Computed values

phoenicochroite (CrPb₂O₅) / DFT-r2SCAN / crystallographic density Dx 6.98 g/cm3 / E_hull (compound itself excluded from the hull) -35 meV per atom / cohesive energy (E_coh) 4.59 eV per atom; vs measured: density = 7.01 g/cm³ (phoenicochroite)